Calculated properties

[r²SCAN-D4//PBE0-D3(BJ)] the gas-phase reaction Ta(NEt2)5 → Ta(NHEt)(NEt2)4 + C2H4 (remark: not checked against measurements): activation enthalpy at 298 K (one step) = 277.1 kJ/mol
[DD-r²SCAN] diamond cubic elemental silicon, diffusion of interstitial Co, path: the lowest for long-range travel, charge 0 (remark: a rival form or path lies close; the same calculation in r2SCAN missed its lab check): migration volume (positive if pressure raises the barrier) = 4.6 Å³, slope of the migration barrier with tensile biaxial strain in the (001) plane (minimum over orientations) = -51 meV/%, slope of the migration barrier with tensile biaxial strain in the (001) plane (maximum over orientations) = -29 meV/%, slope of the migration barrier with tensile strain under uniaxial stress along [110] (minimum over orientations) = -31 meV/%, slope of the migration barrier with tensile strain under uniaxial stress along [110] (maximum over orientations) = -8 meV/%
[HISS] O vacancy with added F near the amorphous HfO2/amorphous InGaZnO4 interface, within non-crystalline HfO2, 0.0 Å from interface no. 1 (remark: one site in one model; includes a wider rearrangement of the stack; a lower structure may be missing; not checked against measurements): passivation reaction energy (negative if exothermic) exchanging atoms with F2 molecules (Fermi level at mid-gap of amorphous InGaZnO4) = -2.43 eV, passivation reaction energy (negative if exothermic) from HF, releasing 1/2 H2 (Fermi level at mid-gap of amorphous InGaZnO4) = 0.61 eV
[ωB97M-V//ωB97X-D3(BJ)] gas-phase electron-impact dissociative ionization CH2FI + e⁻ → H⁺ + CHFI + 2e⁻: thermochemical threshold energy at 0 K = 17.65 eV
[ωB97M-V/SMD//B3LYP-D4 with 12 explicit outer waters and a learned potential's vibrations] the aqueous conversion of [Ce(C2H3O2)2(H2O)6]⁺ (capped square antiprismatic, doublet, ligand bound by 3 carboxyl O) to [Ce(C2H3O2)2(H2O)5]⁺ (capped square antiprismatic, doublet, ligand bound by 4 carboxyl O), balanced by liquid water; ligand, in any protonation state: acetate (remark: not checked against measurements; unsure by about 10 kJ/mol): standard Gibbs energy change at 25 °C = 6.0 kJ/mol
[rev-vdW-DF2] pristine (0001) facet of Ru, ordered monolayer of the phosphonic acid C6H7O3P (R-PO(OH)2 → RPO3H* + ½ H2, R = phenyl), Γ = 4.54 molecules nm⁻², 2/cell (remark: this kind of calculation missed its lab check; such changes were mostly too negative): change in work function on coating = -2.79 eV
[r²SCAN+rVV10] hexagonal wurtzite GaN with 4.17% anion-site P doping, supercell of Ga48P2N46, σ_ij = 0 for all components (remark: this method missed its lab check): optical permittivity perpendicular to c = 5.62, optical permittivity along c = 5.85
[PW6B95-D3(BJ)//ωB97X-D3(BJ)] metathesis reaction TiCl4 + Al(C2H5)3 → Ti(C2H5)Cl3 + Al(C2H5)2Cl in the gas phase (remark: not checked against measurements): transition-state enthalpy at 298 K (relative to the separated reactants, singlet path, step 2 of 2) = -38.1 kJ/mol
[HSE06 on r²SCAN geometries] low-density a-InGaZnO4 (ρ = 5.53 g/cm³), O atom (bonded to 2 In, 1 Ga and 1 Zn; 3.94 Å from the defect) at an O vacancy holding one H (charge -1; as H on metal; the missing O was bonded to 2 In and 1 Zn; nearest metals In at 2.0 Å, In at 2.1 Å, Zn at 2.7 Å, Zn at 3.5 Å and In at 3.6 Å) (remark: such values missed their lab check; a learned potential made the glass; it may ionize in a larger cell; metals trap two of the electrons, and in HSE06 such forms are almost never as stable as charge +1; the sign means little, as η is near 1): quadrupole coupling C_Q of ¹⁷O = 2.67 MHz
[CCSD(T)//PBE0-D3(BJ)] gas-phase reaction SiCl2(NHMe2) → SiCl2 + HNMe2 (remark: not checked against measurements): bond dissociation enthalpy at 298 K = 117.7 kJ/mol
[r²SCAN+rVV10 with PBEsol's Born charges and ε∞] Ba-doped rutile TiO2 with 1 Ba replacing Ti and 1 O vacancy per 8 formula units, most stable configuration found, fully relaxed cell, monoclinic Cm, parent rutile axes with a ≤ b, monodomain, constant strain, T = 0 K (remark: this method missed its lab check; the rutile cell is partly reconstructed; undoped rutile TiO2 comes out much too soft): lowest principal static permittivity = 11.9, middle principal static permittivity = 28.6, highest principal static permittivity = 36.9
[r²SCAN+rVV10] Ca4Zr3O10 in the Ruddlesden-Popper structure, SG P21/c, σ_ij = 0 (remark: not checked against measurements; the Ruddlesden-Popper cell can't hold tilts that may lower it): share of O in the valence band edge = 0.94, share of Zr in the conduction band edge = 0.84, share of Ca in the conduction band edge = 0.08, share of O in the conduction band edge = 0.08
[r²SCAN on HSE06 geometries] β-trisilicon tetranitride (P63/m), N monovacancy, charge -2, spin 1/2, on the N site with 3 Si at a mean 1.74 Å, about Cs symmetry, nucleus: N with 3 Si at 1.71 to 1.81 Å, 3.79 Å from the atom with the most spin, mean of 2 alike: quadrupole coupling eQVzz/h of ¹⁴N = -2.35 MHz, net spin on the atom (in its Voronoi cell) = 0.014 electrons
[DFT (LDA)] Ba3Zr2O7 in the Ruddlesden-Popper structure, (001) film at +2% biaxial strain, space group Cmcm, the ideal Ruddlesden-Popper cell's axes a ≤ b (remark: the same calculation in PBEsol on the r2SCAN+rVV10 structure missed its lab check; its symmetry isn't settled): optical permittivity along a = 4.64, optical permittivity along b = 4.64, optical permittivity along c = 4.73
[LC-ωPBE-D3(BJ)/SMD//B3LYP-D4] HF-assisted hydrolysis of the Si–F bond in Si(OSiH3)(OH)2–F (a cluster model of fluorinated SiO2) in aqueous solution, 3 added explicit waters, c(etchant) = 1 mol/L, along the associative path (remark: this method missed its lab check): Gibbs energy barrier at 25 °C (largest rise from the reactants or any minimum reached first) = 76.5 kJ/mol, log10 of the Eyring rate per bond in s⁻¹ (25 °C, 1 mol/L of etchant) = -0.6
[RPBE//rev-vdW-DF2] splitting of HCOOH* into co-products HCO* and OH* on the (111) face of iridium: activation barrier from the adsorbed reactant = 0.68 eV, energy of the transition state relative to the gas-phase reactant = 0.62 eV
[r²SCAN+rVV10] octafluorocyclobutane adsorbed on α-cristobalite SiO2(101) with 2.4 OSiMe3 and 2.4 OH per nm², adsorbed as the whole molecule, 0.61 per square nanometre (remark: distant slab atoms move, so it may depend on the cell's size; one of several forms of this termination): net Bader charge on the adsorbate = -0.05 e, vacuum level shift on adsorption = 0.12 eV
[transition-state theory on r²SCAN+rVV10] amorphous silicon oxycarbide with 9% C and no H (modelled as Si42C10O64), reaction Si-C + H2 → Si-H + H-C of one molecule with one Si-C bond, at one 1.89 Å bond picked as typical, with the attacked Si bonded to 2 O and 2 C, and the leaving C to 4 Si at angles of 84°, 103° and 112° to the bond (remark: not checked against measurements; the glass is a bond-switching model; other bonds change too; no tunnelling or back reaction): log10 of the prefactor in s⁻¹ (including the zero-point term, 900 °C) = 11.4
[transition-state theory on r²SCAN+rVV10] single Mo adatom at a close-packed Mo(110) step with In occupying half of the edge sites in alternation (remark: this method missed its lab check on barriers; the adatom is metastable, as it's lower once it enters or rearranges the surface; the slab's magnetism may be an artefact; the added element's arrangement is assumed): rate per path of hopping on the terrace (25 °C) = 320 s⁻¹, rate per path of hopping on the terrace (100 °C) = 29000 s⁻¹, rate per path of hopping on the terrace (250 °C) = 5e+06 s⁻¹, rate per path of hopping on the terrace (400 °C) = 8.7e+07 s⁻¹
[LDA + Kubo-Greenwood on PBEsol geometries] hafnium(III) nitride (HfN) (Fm-3m), randomly placed C atoms on N sites, mean over directions with stationary atoms, defect-to-lattice-site ratio 5.8:100, or 12% of the nitrogen positions (remark: not checked against measurements): residual resistivity = 3.3 μΩ cm, residual resistivity per defect concentration = 0.57 μΩ cm per % of sites
[r²SCAN+rVV10] hydroxylated monoclinic ZrO2(-111) facet bearing 4.5 bridging OH groups per square nanometer, reaction O-[C4H12NSi]* + Zr(NMe2)4 → O-Zr(NMe2)3* + [C4H12NSi]NMe2* (Zr(NMe2)4 = tetrakis(dimethylamido)zirconium) at a full inhibitor layer of bis(dimethylamino)dimethylsilane (bound by SiMe2(NMe2)2 + H* → SiC4H12N* + C2H7N; 2.3 per nm²), 1.33 nm² surface unit cell (remark: not checked against measurements; from a constrained structure, not a true saddle; the reference layer relaxed to a lower form): transition-state energy (relative to the separated reactants) = 3.19 eV, activation barrier (from the adsorbed state) = 3.82 eV
[RPBE on rescaled r²SCAN geometries] niobium trialuminide (NbAl3) (I4/mmm), F at an interstitial site, in equilibrium with HF and H2 at 1 bar each, compound phases excluded (remark: not checked against measurements): log10 of the solubility in F atoms per host atom (100 °C) = -37.3, log10 of the solubility in F atoms per host atom (400 °C) = -22.6, log10 of the solubility in F atoms per host atom (800 °C) = -15.7
[DFT (r2SCAN)] HfZrO4 (Pc), C on O's site next to interstitial H, polar orthorhombic phase, Hf and Zr in alternate (001) planes, charge +3, at a 3-fold site of O, C1 symmetry, atom: the defect's C, with 1 H, 2 O, 1 Hf and 2 Zr as neighbours (remark: the structure may be metastable in r2SCAN): on-site force constant (stiffest axis, with all other atoms held) = 46.0 eV/Å², on-site force constant (middle axis, with all other atoms held) = 29.4 eV/Å², on-site force constant (softest axis, with all other atoms held) = 24.3 eV/Å²
[G₀W₀@r²SCAN + r²SCAN relaxation energies] Al7BN8 (Cm), substitutional Sn impurity at the Al site, alloy with ordered site occupancy, 4b crystallographic site with 4 adjacent nitrogen atoms, 1.90 Å away on average (remark: a charge may not be stable; the host's gap may be too narrow; not converged with the cell's size; not checked against measurements): transition level above valence band (+1/0) = 4.26 eV, transition level above valence band (0/-1) = 4.23 eV
[r²SCAN-D4/SMD//B3LYP-D4 with 12 explicit outer waters] aqueous equilibrium [FeCl3(H2O)3]⁻ + Cl⁻ ⇌ [FeCl4]²⁻ + 3 H2O (remark: the same calculation in ωB97M-V/SMD missed its lab check; the method's mean absolute error on like measurements is 1.9 log units): log10 of the binding constant at 25 °C = -5.3
[r²SCAN+rVV10] a free-standing (001) film of 6 cation layers cut from polar orthorhombic (Pca21) Hf0.5Zr0.5O2, polar axis c, Hf and Zr in alternate planes, 1×2 cell, with 2 × (OH⁻ added on the positive face and H⁺ added on the negative face), doped with 2 Y for Hf and 1 O vacancy per 53 Å² cell, dopants in the outermost cation layer at the polarization's positive face (remark: not checked against measurements; includes a lasting rearrangement of the host): solution energy (taking up bixbyite Y2O3 and giving off monoclinic HfO2) = -0.292 eV per Y
[DFT (r2SCAN)] wurtzite Al0.75Sc0.25N doped with Zr (6.25% of cation sites), charge-compensated by cation vacancies (2.08% of cation sites), (0001) film, +2% biaxial strain, one Al32Sc12Zr3N48 SQS (remark: not checked against measurements): static permittivity perpendicular to c (at fixed strain) = 10.01, static permittivity along c (at fixed strain) = 16.67
[TASK] C-for-Si substitution in the near-interface region of the SiO2/4H-SiC(1-100) stack, 4H-SiC region, 5.5 Å from interface no. 1, 4 C in the site's first coordination shell (remark: one site in one model; shallow levels aren't counted): stable charge across the gap of 4H-SiC = 0.00 e
[DFT (r2SCAN)] aluminium nitride (AlN) (P63mc), ordered alloy with P on 1 of 8 N sites, hexagonal wurtzite, P3m1-symmetric Al8N7P cell with no net charge, stretched along [0001], free of lateral and shear stress: volume change (at 1% tensile strain) = 0.6 %, volume change (at 2.5% tensile strain) = 1.6 %, volume change (at 5% tensile strain) = 3.3 %, volume change (at 7.5% tensile strain) = 5.1 %, volume change (at 10% tensile strain) = 7.0 %, volume change (at 11.2% tensile strain) = 8.0 %
[rev-vdW-DF2] Re on Mo's site beside O on S's site in free-standing monolayer 2H-MoS2 (remark: not checked against measurements): binding energy (positive if they attract) (between neutral defects) = -0.12 eV
[DFT (r2SCAN)] C (Fd-3m), in compression along [111], other stresses relaxed: strain energy (at 29% compressive strain) = 2999.8 meV/atom, strain energy (at 30% compressive strain) = 3207.9 meV/atom
[optB88-vdW//rev-vdW-DF2] loss of one H atom from adsorbed CH3C(O)CHCC to the surface, forming CH2C(O)CHCC* and H*, on Si-terminated CoSi2(111) (remark: the same calculation in rev-vdW-DF2 missed its lab check; the surface itself rearranges): activation barrier from the adsorbed reactant = 1.45 eV